Calculated properties

We ran DFT (r2SCAN) on a (101)-oriented surface of Mg₄CdS₅ in I-4m2, no. 119 and found that its surface energy is 0.73 J/m².

When the (10-3) surface of Pt5AsSe3 in Pc is calculated with DFT (r2SCAN), the surface energy is 0.81 J/m².

We ran r2SCAN+rVV10 on a (001)-oriented surface of Cs₄Te₃SeS₂ in P1, no. 1 and found that its surface energy is 0.25 J/m².

When the (011) surface of Lu2Si2O7 in P21/c is calculated with DFT (r2SCAN), the surface energy is 1.36 J/m².

We ran r2SCAN+rVV10 on a (01-1)-oriented surface of LiMoOBrF₄ in P1, no. 1 and found that its surface energy is 0.25 J/m².

When a (001)-oriented surface of Ag₃Zn₃In in I4mm, no. 107 is calculated with DFT (r2SCAN), the surface energy is 0.73 J/m².

We ran DFT (r2SCAN) on a (110)-oriented surface of MgZn₇O₈ in F-43m, no. 216 and found that its surface energy is 1.20 J/m².

We ran DFT (r2SCAN) on the (111) surface of MnB in Cmcm and found that its surface energy is 2.39 J/m².

We ran DFT (r2SCAN) on a (111)-oriented surface of Tc₅BeSi₂ in I4/mcm, no. 140 and found that its surface energy is 2.71 J/m².

When the (011) surface of La3CrS6 in Pnnm is calculated with DFT (r2SCAN), the surface energy is 0.84 J/m².

When a (211)-oriented surface of Zr₃TiO₈ in P2₁/c, no. 14 is calculated with r2SCAN+rVV10, the surface energy is 1.32 J/m².

When the (21-30) surface of LiCu2Sn in P63/mmc is calculated with DFT (r2SCAN), the surface energy is 0.97 J/m².

When a (21-31)-oriented surface of Au₃AsS₃ in R3c, no. 161 is calculated with r2SCAN+rVV10 (remark: may be polar), the surface energy is 0.56 J/m².

We ran DFT (r2SCAN) on a (011)-oriented surface of Ta₁₀Ga₅GeC₂ in Pmma, no. 51 and found that its surface energy is 2.33 J/m².

When a (11-20)-oriented surface of Ga₂AlAs₃ in P3m1, no. 156 is calculated with DFT (r2SCAN), the surface energy is 0.76 J/m².

When a (21-31)-oriented surface of Li₂Ca₂Cu₃Zn₁₂ in R-3m, no. 166 is calculated with DFT (r2SCAN), the surface energy is 1.14 J/m².

We ran DFT (r2SCAN) on a (10-10)-oriented surface of rhenium triboride in P-6m2, no. 187 and found that its surface energy is 3.11 J/m².

When a (100)-oriented surface of Cu₃Sn₂Si₃P₆ in I-43m, no. 217 is calculated with DFT (PBEsol), the surface energy is 1.03 J/m².

When the (100) surface of PtSbSe in P213 is calculated with r2SCAN+rVV10, the surface energy is 0.62 J/m².

When the (100) surface of Ba4HfAs4 in P-43n is calculated with r2SCAN+rVV10, the surface energy is 0.81 J/m².

When a (110)-oriented surface of YIrH₆ in F-43m, no. 216 is calculated with DFT (r2SCAN), the surface energy is 0.73 J/m².

When a (310)-oriented surface of Mo₃Re₄Al in Im-3m, no. 229 is calculated with DFT (PBEsol), the surface energy is 3.53 J/m².

We ran DFT (r2SCAN) on a (010)-oriented surface of Ba₃Al₆Ge₂O₁₆ in P1, no. 1 (remark: may be polar) and found that its surface energy is 1.16 J/m².

We ran r2SCAN+U on a (021)-oriented surface of MgNiMnF₆ in P2₁/c, no. 14 and found that its surface energy is 0.74 J/m².